r²SCAN gives ScNb3O6 (P6322, No. 182) a net spin moment of 0.00 μ_B/atom. r2SCAN, from the optical spectrum gives Li2Zn3Al (P63/mmc, No. 194) a ħω_p (Drude) of 5.66 eV.